FeMnSi [P-62m] by HSEsol -> total magnetic moment per atom 1.7 μB/atom
PbSnTi2Ta4 [C2] by SevenNet-0 (machine-learned potential) -> Hill shear modulus 36.62 GPa, Hill Young's modulus EH 101.7 GPa, Γ-point frequency of the computational cell's topmost phonon branch 187.2 cm^-1, E_mix (ref. Ti6SnPb and Ta6SnPb, both F4132) 15.77 meV per atom, Poisson's ratio (Voigt–Reuss–Hill average) 0.389, longitudinal acoustic velocity (polycrystalline average) 3.993 km s⁻¹
AlIn5N5As [P1], Ga replacing In (Ga(In)) (site 3 of 5), 1/10 substitution by r²SCAN -> a-axis length 3.509 Å, cell parameter along the b axis 6.187 Å, cell length c 9.535 Å, mean distance between the dopant and its 4 nearest neighbours 2.102 Å, ΔV_atom/V_atom -2.053 %
Pt3Co4(101) slab [I4/mmm], t_film = 7.9 Å by PBEsol -> E_surf 2.5 J/m2